First-principles data

NiSb2F8 (C2/c), (1 1 0) surface plane, terminated by 2 F, with Sb beneath, from the bulk band edges; r²SCAN+U; VBM depth below vacuum: 8.69 eV
Sr4ZrTi3O12 (P4/mmm), (0 0 1) surface plane, SrO-terminated, with TiO2, SrO, TiO2, SrO and TiO2 beneath, from the bulk band edges; r²SCAN; VBM depth below vacuum: 3.80 eV
A-type Y2O3 (P-3m1), (0001) surface, ending in O over Y, from the bulk band edges; HSE06; VBM depth below vacuum: 7.13 eV
SnGe3O8 (Immm), (001) surface, ending in 2 O over SnGe3O4, from the bulk band edges; HSE06; VBM depth below vacuum: 8.89 eV
BaBi2Ta2O9 (I4/mmm), (001) surface, ending in BaO over 2 O, from the bulk band edges; HSE06; VBM depth below vacuum: 3.94 eV
double perovskite strontium yttrium tantalate, (0 0 1) surface plane, terminated by 2 O, with YTa beneath, from the bulk band edges; HSE06; VBM depth below vacuum: 6.59 eV
Tb2CuGe4O12 (P-1), (111) surface, ending in GeO over O, from the bulk band edges; r²SCAN (remark: 4f levels left out); VBM depth below vacuum: 7.28 eV
Bi2(SO4)3 (R-3), (0001) surface, ending in Bi over 3 O, from the bulk band edges; r²SCAN; VBM depth below vacuum: 7.65 eV